Calculated properties

Task: estimate the DFT (PBEsol) result for the (111) surface of TiCrMnC (space group P4/nmm).
Answer: electron work function 4.30 eV